We ran LDA on the V_In⁰ defect (site 4 of 6) in monoclinic In6AlP3As4 (space group Cm, #8) (vs. pure elements, 42 atoms/cell) (remark: doubtful: it includes the strain energy of another functional's geometry) and found that its formation energy is 2.0 eV.

We ran rev-vdW-DF2 on monoclinic ordered Zr0.5Ti0.5S2 (space group P2/m, #10) and found that its volume is 21 Å³/atom.

When chalcopyrite AgAlSe2 is calculated with DD-r²SCANH, the calculated widest gap near the Fermi level is 2.764 eV and the calculated gap between filled and empty levels is 2.764 eV. In the lab, AgAlSe2 (I-42d) shows a band gap of 2.55 eV (chalcopyrite).

We ran PBEsol on a neutral Sb interstitial in In2Ga3AlSb6 (space group Pm) (24-atom cell, from the pure elements) and found that its formation energy is 2.3 eV.

We ran HLE16 on the (100) surface of Ra2TeF2 (space group I4/mmm) (8.9 Å film) and found that its ionization potential is 3.1 eV.

We ran PET-OMat-S+D3(BJ) (machine-learned potential) on tetragonal Cs2InBr5 (space group I4mm, #107) and found that its elastic constant C44 is 3.45 GPa, its highest zone-centre vibration of the computed cell is 208.9 cm⁻¹, its Poisson's ratio (Hill average) is 0.355, its longitudinal speed of sound in a polycrystal is 1.947 km/s, its transverse speed of sound in a polycrystal is 0.923 km/s and its elastic Debye temperature is 89.35 K.

We ran r²SCAN+SOC on the tetragonal Y2HfGa2(100) surface (space group P4/mbm, #127) (thickness t = 7.3 Å) (remark: doubtful: it includes the strain energy of another functional's geometry) and found that its surface energy is 1.7 J/m2.

We ran MS0 on orthorhombic IrWO5 (space group Amm2, #38) and found that its density of states within about 0.4 eV of the Fermi level is 0.249 states/eV per atom.

We ran HSE12s on the V_Mo⁰ defect in tetragonal Ti4MoRu3 (space group P4/mmm, #123) (32 atoms per supercell) and found that its density of states within about 0.4 eV of the Fermi level is 0.398 states/eV per atom.

When the Br_Te defect in tetragonal PbTe2 (space group I4/mcm, #140) (site fraction 1/16) is calculated with rSCAN (remark: doubtful: it includes the strain energy of another functional's geometry), the substitution energy is -0.5 eV.

We ran LAK on the V_N⁰ defect (site 6 of 6) in monoclinic ordered Sc0.75Al0.25N (space group P2/m, #10) (vs. pure elements, 32 atoms/cell) (remark: doubtful: it includes the strain energy of another functional's geometry) and found that its formation energy is 4.5 eV.

We ran HSEsol on the orthorhombic CuGa2AsSe2(010) surface (space group Cmc21, #36) (thickness t = 6.8 Å) and found that its electron affinity is 3.8 eV.

When a sheet of CdAt2 (space group P-3m1) (2 layers) is calculated with LDA, the electron affinity is 4.4 eV.

We ran r2SCAN on Ca3Pd2Au (space group Cmmm) and found that its density of states within about 0.2 eV of the Fermi level is 0.291 states/eV per atom.

We ran r2SCAN on the Mn_W defect in tetragonal NbWMo6 (space group P4/mmm, #123) (site fraction 1/4) (remark: doubtful: it includes the strain energy of another functional's geometry) and found that its substitution energy is 0.8 eV.

When cubic Ba3Pt4Sn4 (space group I-43m, #217) is calculated with BEEF-vdW, the formation energy is -0.7 eV/atom.